Calculations on near-interface V_Ge in a SiO2/Si0.5Ge0.5(001) stack (Si0.5Ge0.5 strained to the Si lattice) (4.9 Å into Si0.5Ge0.5 from interface no. 1, site having 2 Ge and 2 Si atoms as bonding partners) with TASK (remark: one site in one model; the same calculation in HSE06 missed its lab check) yield an effective U for charge state 0 of 0.54 eV.
With rev-vdW-DF2, we obtain for the band of the Si-O stretch of OH bonded to Si (the higher in wavenumber of 2 such; one mode per cell) at the reacting site before the step O-H* + O-HfI3* → (O)2HfI2* + HI (earlier: HfI4 binds at O-H and loses I as HI) on amorphous SiO2 surface carrying 4.1 × 10¹⁴ OH/cm² (lateral cell size 1.5 nm²) (remark: one small patch, and a learned potential made the glass) an average bond length for the stretching mode of 1.604 angstrom.